{"compound": "SiO2 on Si(111)", "system": "interstitial H (charge -1; 2.4 Å into the amorphous SiO2 from the interface; nearest its centre are H at 0.0 Å, H at 0.7 Å and O at 2.4 Å) in a stack", "method": "PBEsol on HSE06 geometries", "remark": "atoms' shifts narrowly missed their lab check; one small model of the interface; a bond of the stack has broken", "defect-induced initial-state ΔEB(O 1s) for one atom at a distance of 2.4 Å from the defect center [eV]": -0.29, "defect-induced initial-state ΔEB(O 1s) for one atom at a distance of 2.6 Å from the defect center [eV]": -0.29, "defect-induced initial-state ΔEB(O 1s) for one atom at a distance of 2.8 Å from the defect center [eV]": -0.22, "defect-induced initial-state ΔEB(Si 2p) for one atom at a distance of 2.8 Å from the defect center [eV]": -0.25, "defect-induced initial-state ΔEB(O 1s) for one atom at a distance of 2.9 Å from the defect center [eV]": -0.22, "defect-induced O 1s core-level binding energy shift (initial-state approximation, single atom at 3.1 Å from the defect centre, lower-valued of 2 groups there) [eV]": -0.30}